Relaxed structures from a DFT study of Pd on Ti's site in TiO2 (P42/mnm)

They can include metastable forms and reference structures, such as a clean host or a free molecule. Learned potentials proposed many of the starting structures, and made any amorphous part.

A periodic cell (O96PdTi47), relaxed in HSE06:
144
Lattice="0 9.1924 8.8595 9.1924 0 -8.8595 0 9.1924 -8.8595" pbc="T T T"
O 7.783 7.781 -14.761
O 5.489 8.297 -13.289
O 8.302 10.085 -13.282
Ti 9.153 4.517 -11.809
O 7.787 7.783 -11.811
Ti 9.14 9.123 -11.815
Ti 4.654 9.212 -11.816
O 6.003 10.593 -11.811
O 7.784 12.377 -11.812
O 8.294 5.48 -10.334
Ti 6.833 6.864 -10.33
O 5.487 8.292 -10.338
O 3.71 10.085 -10.338
O 8.298 10.083 -10.335
Ti 6.946 11.48 -10.345
O 5.492 12.898 -10.334
O 8.305 14.682 -10.338
O 7.787 3.183 -8.861
Ti 9.174 4.647 -8.859
O 5.999 6 -8.86
O 3.184 7.787 -8.86
O 7.786 7.784 -8.859
Ti 4.578 9.245 -8.861
O 6 10.593 -8.859
O 7.788 12.384 -8.862
Ti 4.694 13.835 -8.858
Ti 9.132 13.808 -8.861
Ti 6.902 2.341 -7.4
O 5.491 3.704 -7.386
O 3.701 5.484 -7.382
O 8.3 5.486 -7.388
Ti 2.262 6.864 -7.401
Ti 6.888 6.916 -7.391
O 5.487 8.292 -7.383
O 3.706 10.081 -7.383
O 8.297 10.081 -7.385
Ti 6.891 11.445 -7.372
Ti 2.306 11.523 -7.39
O 5.489 12.895 -7.387
O 8.301 14.679 -7.385
Ti 6.917 16.139 -7.35
O 8.291 0.905 -7.343
O 0.902 8.286 -7.341
O 6.002 1.403 -5.905
O 3.192 3.187 -5.91
O 7.787 3.19 -5.905
Ti 4.605 4.641 -5.901
O 1.405 5.999 -5.905
O 5.999 5.997 -5.908
O 3.192 7.784 -5.903
O 7.788 7.781 -5.911
Ti 4.553 9.11 -5.91
Ti 0.011 9.232 -5.902
O 1.407 10.594 -5.895
O 6.005 10.599 -5.91
O 3.193 12.38 -5.909
O 7.788 12.381 -5.911
Ti 9.167 13.729 -5.902
Ti 4.581 13.776 -5.913
O 6.006 15.191 -5.908
O 3.71 0.897 -4.431
Ti 2.357 2.293 -4.43
Ti 6.929 2.344 -4.428
O 5.495 3.706 -4.429
O 3.703 5.482 -4.431
O 8.304 5.491 -4.432
Ti 2.247 6.86 -4.429
Ti 6.95 6.878 -4.443
O 0.889 8.289 -4.422
O 5.487 8.296 -4.43
O 3.699 10.079 -4.43
O 8.297 10.08 -4.441
Ti 2.31 11.438 -4.42
Ti 6.846 11.453 -4.429
O 0.895 12.895 -4.432
O 5.484 12.888 -4.432
O 3.707 14.679 -4.433
O 8.293 14.673 -4.431
Ti 6.894 16.025 -4.431
O 3.193 3.186 -2.955
O 1.41 6 -2.951
O 6.003 5.999 -2.952
O 3.194 7.782 -2.95
O 7.785 7.779 -2.961
Ti 4.576 9.134 -2.959
O 1.411 10.597 -2.952
O 6 10.596 -2.957
O 3.192 12.382 -2.953
O 7.788 12.379 -2.958
Ti 4.546 13.747 -2.96
O 1.408 15.189 -2.958
O 6.001 15.188 -2.952
O 3.191 16.977 -2.957
Ti 4.629 4.604 -2.948
Ti 0.079 13.83 -2.949
Ti 2.299 2.327 -1.469
O 0.893 3.702 -1.483
O 3.705 5.485 -1.476
Ti 2.304 6.846 -1.487
Ti 6.9 6.941 -1.513
O 0.889 8.292 -1.473
O 5.492 8.298 -1.482
O 3.701 10.079 -1.473
O 8.288 10.093 -1.52
Ti 2.24 11.459 -1.475
Ti 6.858 11.469 -1.458
O 0.893 12.893 -1.478
O 5.483 12.889 -1.476
O 3.704 14.679 -1.478
Ti 2.338 16.108 -1.46
O 0.906 17.481 -1.52
Pd 0.005 0.002 -0.001
O 1.398 1.396 -0.002
O 3.169 3.168 0
O 1.405 5.995 -0.002
O 6.012 6.008 -0.003
O 3.196 7.784 0
O 7.798 7.795 -0.001
Ti 0.008 9.141 -0.001
Ti 4.54 9.205 0.001
O 1.404 10.595 -0.001
O 6.006 10.597 0
O 3.191 12.384 0.001
Ti 4.564 13.748 0
O 1.405 15.198 -0.001
O 0.895 3.703 1.481
O 3.709 5.489 1.474
Ti 2.329 6.896 1.486
O 0.896 8.297 1.471
O 5.494 8.3 1.479
O 3.707 10.083 1.472
Ti 2.281 11.517 1.484
O 0.894 12.892 1.477
O 1.408 5.997 2.948
O 3.189 7.78 2.949
Ti 4.671 9.233 2.949
O 1.406 10.594 2.948
Ti 0.058 4.606 2.954
Ti 0.018 9.218 2.956
Ti 2.332 6.941 4.426
O 0.9 8.3 4.419
O 0.892 12.894 4.427
Ti 0.045 9.238 5.903
O 1.407 10.596 5.893

A periodic cell (O96PdTi47, charge -1, net moment 1 μB), relaxed in HSE06:
144
Lattice="0 9.1924 8.8595 9.1924 0 -8.8595 0 9.1924 -8.8595" pbc="T T T"
O 7.777 7.779 -14.761
O 8.301 5.492 -13.29
Ti 6.942 6.917 -13.303
O 5.488 8.304 -13.29
O 8.296 10.09 -13.276
Ti 6.868 11.431 -13.278
Ti 9.158 4.546 -11.81
O 7.787 7.788 -11.812
Ti 4.556 9.153 -11.81
O 6.007 10.602 -11.815
O 7.789 12.385 -11.813
Ti 9.191 13.784 -11.814
Ti 6.965 11.466 -10.35
O 8.298 5.489 -10.334
Ti 6.848 6.863 -10.341
O 5.485 8.301 -10.334
O 3.717 10.096 -10.342
O 8.296 10.09 -10.334
O 5.492 12.899 -10.346
O 8.295 14.674 -10.342
Pd 9.191 0.003 -8.861
O 7.787 3.182 -8.861
O 6.002 6.007 -8.861
O 3.175 7.794 -8.861
O 7.789 7.79 -8.861
Ti 9.175 9.099 -8.861
Ti 4.644 9.261 -8.86
O 6.001 10.6 -8.861
O 7.79 12.388 -8.86
Ti 4.632 13.754 -8.858
Ti 9.186 13.815 -8.859
Ti 6.891 2.342 -7.397
O 5.487 3.703 -7.389
O 3.698 5.491 -7.387
O 8.299 5.49 -7.388
Ti 2.321 6.903 -7.399
Ti 6.852 6.865 -7.38
O 5.485 8.301 -7.388
O 3.717 10.096 -7.38
O 8.295 10.09 -7.386
Ti 2.303 11.51 -7.399
Ti 6.956 11.477 -7.367
O 5.492 12.899 -7.375
O 8.295 14.675 -7.38
Ti 6.88 16.091 -7.398
O 8.274 0.92 -7.314
O 0.914 8.279 -7.314
Ti 0.024 9.235 -5.956
O 5.992 1.408 -5.901
O 3.19 3.193 -5.912
O 7.787 3.202 -5.909
Ti 4.589 4.609 -5.889
Ti 9.165 4.55 -5.908
O 1.404 5.996 -5.901
O 5.998 6.001 -5.92
O 3.198 7.79 -5.909
O 7.786 7.788 -5.91
Ti 4.556 9.151 -5.91
Ti 9.19 9.192 -5.879
O 1.415 10.611 -5.907
O 6.005 10.603 -5.906
O 3.204 12.398 -5.881
O 7.788 12.386 -5.909
Ti 4.628 13.82 -5.915
O 5.99 15.184 -5.884
Ti 2.35 2.328 -4.417
O 5.49 3.705 -4.443
O 3.702 5.493 -4.444
O 8.301 5.492 -4.432
Ti 2.246 6.853 -4.42
Ti 6.942 6.92 -4.418
O 0.896 8.297 -4.415
O 5.488 8.304 -4.432
O 3.701 10.085 -4.432
O 8.296 10.09 -4.446
Ti 6.844 11.447 -4.438
Ti 2.348 11.519 -4.446
O 0.889 12.897 -4.432
O 5.49 12.896 -4.418
O 3.702 14.686 -4.419
O 3.204 3.205 -2.98
Ti 4.648 4.609 -2.951
O 1.411 6.005 -2.956
O 5.991 5.991 -2.978
O 3.193 7.789 -2.953
O 7.776 7.78 -2.961
Ti 0.013 9.17 -2.978
Ti 4.6 9.176 -2.957
O 5.992 10.6 -2.961
O 7.786 12.394 -2.953
Ti 4.583 13.8 -2.973
O 1.403 15.189 -2.961
O 3.197 16.983 -2.954
O 1.404 10.598 -2.945
O 3.19 12.386 -2.95
O 5.998 15.194 -2.943
Ti 2.302 2.318 -1.464
O 0.9 3.719 -1.483
O 3.703 5.497 -1.488
Ti 2.358 6.881 -1.491
Ti 6.876 6.899 -1.463
O 0.893 8.298 -1.474
O 5.48 8.299 -1.485
O 3.702 10.086 -1.474
O 8.273 10.113 -1.546
Ti 2.247 11.46 -1.49
Ti 6.887 11.529 -1.46
O 0.89 12.898 -1.476
O 5.486 12.895 -1.473
O 3.698 14.684 -1.475
Ti 2.32 16.098 -1.461
O 0.914 17.472 -1.549
O 1.493 1.497 -0.001
O 3.221 3.226 -0.002
Ti 0.042 4.673 0
O 1.407 6.001 -0.002
O 5.971 5.977 -0.002
O 7.7 7.704 -0.001
O 3.197 7.788 -0.001
Ti 4.586 9.23 0
O 1.407 10.603 -0.001
O 6.004 10.594 -0.001
O 3.191 12.389 -0.001
Ti 4.528 13.727 -0.002
O 1.395 15.204 -0.002
O 0.9 3.719 1.481
O 3.704 5.497 1.486
Ti 2.343 6.905 1.493
O 0.895 8.298 1.47
O 5.48 8.299 1.482
O 3.702 10.087 1.471
Ti 2.252 11.46 1.486
O 0.89 12.898 1.473
O 1.404 10.598 2.942
O 1.409 6.007 2.953
O 3.192 7.79 2.95
Ti 4.611 9.182 2.957
Ti -0.001 13.78 2.955
Ti 2.236 6.868 4.42
O 0.896 8.298 4.413
O 3.701 10.085 4.43
O 0.889 12.896 4.429
O 1.415 10.612 5.904
Ti 0.023 9.238 5.952
